DFT results

formula	symmetry	method	birefringence	refractive index	observed
Sr5As2O2	Ima2	r2SCANh, of the electrons alone, at long wavelengths	0.079	2.360	-
Mg2AlTaN4 (magnesium aluminum tantalum nitride)	Pmn2_1	r2SCAN, of the electrons alone, at long wavelengths	0.135	2.179	-
LiNbO3	R3	HSE06, of the electrons alone, at long wavelengths	0.082	2.146	LiNbO3 (R3c): size of the birefringence = 0.09 (single crystal, at 589 nm), refractive index = 2.286 (single crystal, n0)
Pb4Zr3TiO12	R3m	HSE06, of the electrons alone, at long wavelengths	0.068	2.312	-
K2Hf3O6(O2)	P21/m	r2SCAN0, of the electrons alone, at long wavelengths	0.127	1.646	-
KCaBrCl4	Pnma	HSEsol, of the electrons alone, at long wavelengths	0.451	1.639	-
rucklidgeite (PbBi2Te4)	-	r2SCAN, of the electrons alone, at long wavelengths	0.648	4.963	-
ScGaAs2 (scandium gallium arsenide)	Pmc2_1	r2SCAN, of the electrons alone, at long wavelengths	0.164	3.214	-
PrNdW2N6 (praseodymium neodymium tungsten nitride)	R3	r2SCANh, of the electrons alone, at long wavelengths	0.430	3.230	-
MgTi2O5 (magnesium dititanate)	C2/c	r2SCAN, of the electrons alone, at long wavelengths	0.214	2.262	MgTi2O5 (Cmcm): refractive index = 2.19 (at 589 nm, middle principal value)
BiInO3	Pnma	r2SCANh, of the electrons alone, at long wavelengths	0.055	2.317	-
GeSiB2As4O13	P1	HSE06, of the electrons alone, at long wavelengths	0.152	1.552	-
Ca3Fe7Si6O24	C2	HSE06, on the structure from r2SCAN+U, of the electrons alone, at long wavelengths	0.003	1.917	-
Zn2SiO4	Pc	r2SCAN, of the electrons alone, at long wavelengths	0.016	1.736	Zn2SiO4 (rhombohedral, R-3): size of the birefringence = 0.02; Zn2SiO4 (willemite, R-3): refractive index = 1.691 (at 589 nm)
TaOBr3 (tantalum oxytribromide)	I4/mmm	r2SCAN, of the electrons alone, at long wavelengths	0.039	1.811	-
ZnO (zinc oxide)	-	r2SCAN, of the electrons alone, at long wavelengths	0.015	2.091	size of the birefringence = 0.016 (hexagonal, at 589 nm), refractive index = 2.013 (zincite, at 589 nm)
CsTaO3 (cesium tantalate)	Pbcm	PBE0, of the electrons alone, at long wavelengths	0.033	1.659	-
HfTiO4 (hafnium titanate)	I4_1/amd	PBE0, of the electrons alone, at long wavelengths	0.159	2.069	HfTiO4 (orthorhombic, Pbcn): refractive index = 2.08 (film, at 550 nm, as deposited, XPS Hf:Ti 0.48:0.52)
Cs2MgCdAu2Te4	C222	r2SCANh, of the electrons alone, at long wavelengths	0.262	2.272	-
Ba5B4O10F2	C2/c	r2SCAN, of the electrons alone, at long wavelengths	0.023	1.711	-
Bi3S4Cl	R3m	r2SCAN, of the electrons alone, at long wavelengths	1.015	2.939	-
orthorhombic perovskite lanthanum yttrium oxide	-	r2SCAN, of the electrons alone, at long wavelengths	0.062	2.061	-
Cd2SnGeP4	I-4	r2SCANh, of the electrons alone, at long wavelengths	0.024	3.139	-
NaReO4 (sodium perrhenate)	P-1	r2SCANh, of the electrons alone, at long wavelengths	0.019	1.518	-